{"formula": "SrHg", "sg": "Pm-3m", "xc": "r2SCAN", "net spin moment [Bohr magnetons per atom]": 0.0}
{"formula": "MoH2F8", "sg": "C2", "xc": "r2SCAN+rVV10", "net spin moment [Bohr magnetons per atom]": 0.0}
{"formula": "Ag2HfGeO5", "sg": "Pnma, orthorhombic", "xc": "r2SCAN+rVV10", "net spin moment [Bohr magnetons per atom]": 0.0}
{"formula": "FeCo2RhPd2", "sg": "Amm2, orthorhombic", "xc": "r2SCAN", "net spin moment [Bohr magnetons per atom]": 1.5}
{"formula": "CaMgRe2O6", "sg": "Pmc2_1, orthorhombic", "xc": "HSE06", "net spin moment [Bohr magnetons per atom]": 0.0}
{"formula": "TaNbGe2As6", "sg": "Cm", "xc": "r2SCAN+rVV10", "net spin moment [Bohr magnetons per atom]": 0.0}
{"formula": "Fe4Ru7PdSn4", "sg": "P-43m, cubic", "xc": "r2SCAN", "net spin moment [Bohr magnetons per atom]": 1.1}
{"formula": "Ba2Sc2Te5", "sg": "Immm, orthorhombic", "xc": "r2SCAN", "net spin moment [Bohr magnetons per atom]": 0.0}
{"formula": "MgBeC", "sg": "P6_3/mmc, hexagonal", "xc": "r2SCAN+rVV10", "net spin moment [Bohr magnetons per atom]": 0.0}
{"formula": "CoHf2Se6", "sg": "P-3m1, trigonal", "xc": "r2SCAN+rVV10", "remark": "the magnetic order is undecided", "net spin moment [Bohr magnetons per atom]": 0.0}
{"formula": "AgHgSiF7", "sg": "I2_12_12_1, orthorhombic", "xc": "r2SCAN", "net spin moment [Bohr magnetons per atom]": 0.0}
{"formula": "MgCu2Ag", "sg": "Fm-3m, cubic", "xc": "r2SCAN", "net spin moment [Bohr magnetons per atom]": 0.0}
{"formula": "TlBaF5", "sg": "Pnma", "xc": "r2SCAN+rVV10", "net spin moment [Bohr magnetons per atom]": 0.0}
{"formula": "YInHfTe5", "sg": "P-3", "xc": "r2SCAN+rVV10", "net spin moment [Bohr magnetons per atom]": 0.0}
{"formula": "MnTaO4", "sg": "I4_1md, tetragonal", "xc": "r2SCAN", "net spin moment [Bohr magnetons per atom]": 0.7}
{"formula": "LaMo3N5", "sg": "P1, triclinic", "xc": "r2SCAN", "net spin moment [Bohr magnetons per atom]": 0.0}
{"formula": "Nb2V3Ge", "sg": "R-3m", "xc": "PBEsol", "net spin moment [Bohr magnetons per atom]": 0.0}
{"formula": "HfTi3O5", "sg": "P1, triclinic", "xc": "r2SCAN+U", "net spin moment [Bohr magnetons per atom]": 0.0}
{"formula": "Ba2SrGe2", "sg": "P2_1/c, monoclinic", "xc": "r2SCAN", "remark": "the magnetic order is undecided", "net spin moment [Bohr magnetons per atom]": 0.0}
{"formula": "RuTa2O7", "sg": "P1", "xc": "r2SCAN+rVV10", "net spin moment [Bohr magnetons per atom]": 0.0}
{"formula": "CaMn3Ge", "sg": "I4/mmm", "xc": "r2SCAN", "net spin moment [Bohr magnetons per atom]": 0.1}
{"formula": "CoPt4Be3", "sg": "P4/mmm, tetragonal", "xc": "r2SCAN", "net spin moment [Bohr magnetons per atom]": 0.3}
{"formula": "La2Ni17", "sg": "P6/mmm, hexagonal", "xc": "r2SCAN", "net spin moment [Bohr magnetons per atom]": 0.4}
{"formula": "LaNi8", "sg": "R-3m", "xc": "r2SCAN", "net spin moment [Bohr magnetons per atom]": 0.5}